Simulation summary

PET-MAD-S 1.6 (machine-learned potential) gives the sodium scandium tungsten oxide NaScW2O8 in I-4 a G_Hill of 29.45 GPa, a Young's modulus E in the Hill approximation of 80.31 GPa, a c11 of 179.4 GPa, a c12 of 73.95 GPa, a c13 of 60.16 GPa and a c33 of 144.6 GPa.